First-principles data

Formula & Case & Theory & Remark & Result \\
\hline
the reaction Si2H6* + F* → SiH3SiH2* + HF* on Mo(110) precovered with 10.7 F per nm² & 1.12 nm² cell & harmonic transition-state theory on r²SCAN+rVV10//rev-vdW-DF2 & the same calculation in rev-vdW-DF2 missed its lab check on clean surfaces' barriers; the layer rearranges into a higher form than its reference, and a lower one may exist; an adsorbed state may be short-lived; it may split as it lands; the layer has a lower arrangement that the search missed; a lower minimum lies just before the saddle & log10 of the forward rate constant in s⁻¹ at 200 °C, per site at unit coverages 3.2; log10 of the forward rate constant in s⁻¹ at 300 °C, per site at unit coverages 4.8; log10 of the forward rate constant in s⁻¹ at 400 °C, per site at unit coverages 5.9 \\
the reaction cyclo[CCH2CH2CH(O)CHCH2CH2CH]* → cyclo[CCH(O)CH2CH2CCHCH2CH2]* + H* on Rh(211) & - & harmonic transition-state theory on optB88-vdW//rev-vdW-DF2 & the same calculation in rev-vdW-DF2 missed its lab check on barriers & log10 of the forward rate constant in s⁻¹ at 200 °C 10.8; log10 of the forward rate constant in s⁻¹ at 300 °C 11.3; log10 of the forward rate constant in s⁻¹ at 400 °C 11.6; log10 kb (s⁻¹ per site, unit coverages) at 300 °C 8.7 \\
dissociation of adsorbed CCHCCHO into adsorbed CCHCCO and H on Ru(10-11) & - & harmonic transition-state theory on rev-vdW-DF2 & this method missed its lab check on barriers & log10 of the forward rate constant in s⁻¹ at 200 °C 6.9; log10 of the forward rate constant in s⁻¹ at 300 °C 8.0; log10 of the forward rate constant in s⁻¹ at 400 °C 8.7; log10 kb (s⁻¹ per site, unit coverages) at 300 °C 5.9 \\
Si3H8* ⟶ SiH3SiH2SiH2* + H* at the Ni-terminated (100) facet of δ-phase Ni2Si (lattice constants b < a < c) & - & harmonic transition-state theory on RPBE//rev-vdW-DF2 & an adsorbate has partly split; the barrier may be too low, as DFT didn't follow the whole path; it probably has a faster way to split & log10 of the forward rate constant in s⁻¹ at 200 °C 13.0; log10 of the forward rate constant in s⁻¹ at 300 °C 13.0; log10 of the forward rate constant in s⁻¹ at 400 °C 13.0; log10 kb (s⁻¹ per site, unit coverages) at 300 °C 7.5 \\
CHCCCH2CHC* fragmentation step giving CCHCH2CC* + CH* on an Ir(111) slab & - & harmonic transition-state theory on RPBE//rev-vdW-DF2 & - & log10 of the forward rate constant in s⁻¹ at 200 °C 0.4; log10 of the forward rate constant in s⁻¹ at 300 °C 2.6; log10 of the forward rate constant in s⁻¹ at 400 °C 4.2; log10 kb (s⁻¹ per site, unit coverages) at 300 °C 0.7 \\
decomposition of chemisorbed or physisorbed AlH(CH3)2Cl to surface-bound Al(CH3)2Cl and H on Al/Sc-terminated Al3Sc(111) & - & harmonic transition-state theory on RPBE//rev-vdW-DF2 & - & log10 of the forward rate constant in s⁻¹ at 200 °C 11.5; log10 of the forward rate constant in s⁻¹ at 300 °C 11.7; log10 of the forward rate constant in s⁻¹ at 400 °C 11.8; log10 kb (s⁻¹ per site, unit coverages) at 300 °C 9.5 \\
decomposition of chemisorbed or physisorbed Hf(NH2)I2 to surface-bound Hf(NH)I2 and H on Hf/N-terminated HfN(100) & - & harmonic transition-state theory on optB88-vdW//rev-vdW-DF2 & the same calculation in rev-vdW-DF2 missed its lab check on barriers; the program warned about an electronic state; the barrier may be too low, as DFT didn't follow the whole path & log10 of the forward rate constant in s⁻¹ at 200 °C 7.4; log10 of the forward rate constant in s⁻¹ at 300 °C 8.4; log10 of the forward rate constant in s⁻¹ at 400 °C 9.1; log10 kb (s⁻¹ per site, unit coverages) at 300 °C 2.8 \\
reaction cyclo[CCHCHCHCHCH]* → CHCHCHCHCHC* on Si-terminated C49-TiSi2(021) (axes a < c < b) & - & harmonic transition-state theory on RPBE//rev-vdW-DF2 & - & log10 of the forward rate constant in s⁻¹ at 200 °C -4.7; log10 of the forward rate constant in s⁻¹ at 300 °C -1.8; log10 of the forward rate constant in s⁻¹ at 400 °C 0.2; log10(k_−1/s⁻¹), reverse step, T = 300 °C 5.7 \\
SiH2F2* → SiHF2* + H* on the Si-terminated NbSi2(10-12) surface & - & harmonic transition-state theory on RPBE//rev-vdW-DF2 & - & log10 of the forward rate constant in s⁻¹ at 200 °C 12.8; log10 of the forward rate constant in s⁻¹ at 300 °C 12.9; log10 of the forward rate constant in s⁻¹ at 400 °C 13.0; log10 kb (s⁻¹ per site, unit coverages) at 300 °C 10.1; log10 γ at 300 °C, γ = reaction probability per gas-surface collision -2.9 \\
decomposition of chemisorbed or physisorbed SiFN(CH3)2 to surface-bound SiN(CH3)2 and F on Co/Si-terminated CoSi(100) & - & harmonic transition-state theory on rev-vdW-DF2 & this method missed its lab check on barriers & log10 of the forward rate constant in s⁻¹ at 200 °C 5.2; log10 of the forward rate constant in s⁻¹ at 300 °C 6.5; log10 of the forward rate constant in s⁻¹ at 400 °C 7.4; log10 kb (s⁻¹ per site, unit coverages) at 300 °C 11.6 \\
ligand loss from Al(CH3CH(CH2)CH3)2F* to give Al(CH3CH(CH2)CH3)F* and CH3CH(CH2)CH3* on aluminum-terminated γ-TiAl(110) & - & harmonic transition-state theory on r²SCAN+rVV10//rev-vdW-DF2 & the same calculation in rev-vdW-DF2 missed its lab check on barriers; the slab's lower magnetic state isn't used & log10 of the forward rate constant in s⁻¹ at 200 °C 11.0; log10 of the forward rate constant in s⁻¹ at 300 °C 11.3; log10 of the forward rate constant in s⁻¹ at 400 °C 11.5; log10 kb (s⁻¹ per site, unit coverages) at 300 °C 11.1; log10 γ at 300 °C, γ = reaction probability per gas-surface collision 0.0 \\
HCl* dissociation to Cl* and H* on Ru/Si-terminated RuSi(110) (CsCl structure) & - & harmonic transition-state theory on r²SCAN+rVV10//rev-vdW-DF2 & the same calculation in rev-vdW-DF2 missed its lab check on barriers & log10 of the forward rate constant in s⁻¹ at 200 °C 11.7; log10 of the forward rate constant in s⁻¹ at 300 °C 11.7; log10 of the forward rate constant in s⁻¹ at 400 °C 11.8; log10 kb (s⁻¹ per site, unit coverages) at 300 °C 5.6; log10 γ at 300 °C, γ = reaction probability per gas-surface collision -0.2 \\
reaction Al(C2H5)3* → Al(C2H5)2* + C2H5* on Al-terminated θ-CuAl2(001) precovered with 2.2 dmap per nm² & 1.83 nm² cell, dmap: 1-dimethylamino-2-propoxide & harmonic transition-state theory on r²SCAN+rVV10//rev-vdW-DF2 & the same calculation in rev-vdW-DF2 missed its lab check on clean surfaces' barriers; the surface itself rearranges; it may split as it lands; the layer rearranges into a higher form than its reference, and a lower one may exist; may be too fast, as any rise to the separated fragments isn't counted & log10 of the forward rate constant in s⁻¹ at 200 °C -2.9; log10 of the forward rate constant in s⁻¹ at 300 °C -0.3; log10 of the forward rate constant in s⁻¹ at 400 °C 1.4 \\
CN* → C* + N* on W(110) & - & harmonic transition-state theory on optB88-vdW//rev-vdW-DF2 & the same calculation in rev-vdW-DF2 missed its lab check on barriers & log10 of the forward rate constant in s⁻¹ at 200 °C -2.1; log10 of the forward rate constant in s⁻¹ at 300 °C 0.6; log10 of the forward rate constant in s⁻¹ at 400 °C 2.5; log10 kb (s⁻¹ per site, unit coverages) at 300 °C -5.3 \\
reaction Mo((CH3)3CN)* → Mo(CH3C(CH2)(CH3)N)* + H* on Si-terminated Mo5Si3(110) & - & harmonic transition-state theory on RPBE//rev-vdW-DF2 & - & log10 of the forward rate constant in s⁻¹ at 200 °C -6.7; log10 of the forward rate constant in s⁻¹ at 300 °C -3.3; log10 of the forward rate constant in s⁻¹ at 400 °C -1.0; log10 kb (s⁻¹ per site, unit coverages) at 300 °C -3.6 \\
the reaction Al(CH3)I* → Al(CH3)* + I* on Al-terminated Al3Ta(110) & - & harmonic transition-state theory on rev-vdW-DF2 & this method missed its lab check on barriers; the saddle has no imaginary mode on a rigid slab & log10 of the forward rate constant in s⁻¹ at 200 °C 9.3; log10 of the forward rate constant in s⁻¹ at 300 °C 9.9; log10 of the forward rate constant in s⁻¹ at 400 °C 10.3; log10 kb (s⁻¹ per site, unit coverages) at 300 °C 12.2 \\
the reaction Ti(NH2)CpCl3* → Ti(HCl)Cp(NH)Cl2* on N/Ti-terminated TiN(100) & - & harmonic transition-state theory on r²SCAN+rVV10//rev-vdW-DF2 & the same calculation in rev-vdW-DF2 missed its lab check on barriers; no saddle, and the path may rise further; a reactant or product has no intact minimum & log10 of the forward rate constant in s⁻¹ at 200 °C -13.3; log10 of the forward rate constant in s⁻¹ at 300 °C -8.5; log10 of the forward rate constant in s⁻¹ at 400 °C -5.1 \\